First-principles data

AgZnGaSe3 (space group C2221, orthorhombic) by r2SCAN => net moment 0.00 μB per atom
Zr3Te (space group I-4) by r2SCAN => net moment 0.00 μB per atom
KMg2FeAlSi3O12 (space group P1, triclinic) by r2SCAN (remark: the magnetic order is undecided) => net moment 0.20 μB per atom
V(PO4)(OH) (space group P-1, triclinic) by r²SCAN+U => net moment 0.12 μB per atom
polar orthorhombic HfO2 (space group Pca21, orthorhombic) by r2SCAN => net moment 0.00 μB per atom
ordered GaTe0.75S0.25 (space group P63mc, hexagonal) by r²SCAN+rVV10 => net moment 0.00 μB per atom
LiBS2 (space group I-42d, tetragonal) by r2SCAN => net moment 0.00 μB per atom
Cs2CuO2 (space group I4/mmm, tetragonal) by rev-vdW-DF2 (remark: the magnetic order is undecided) => net moment 0.20 μB per atom
perovskite CaRhO3 by r2SCAN => net moment 0.20 μB per atom
Tm3Sb5O12 (space group I-43m) by r2SCAN (remark: 4f moments left out) => net moment 0.00 μB per atom
BaH(OH) (space group Pnma, orthorhombic) by r2SCAN => net moment 0.00 μB per atom
Sc3CuO (space group Cmcm, orthorhombic) by r2SCAN => net moment 0.00 μB per atom
GeI2 (space group R-3m, rhombohedral) by rev-vdW-DF2 => net moment 0.00 μB per atom
CuHg2AlTe4 (space group Pmn21, orthorhombic) by HSE06 => net moment 0.00 μB per atom
Ba2Nb2O7 (space group P-1, triclinic) by r2SCAN => net moment 0.00 μB per atom
Ag3BiTe4 (space group C2/m, monoclinic) by r²SCAN+rVV10 => net moment 0.00 μB per atom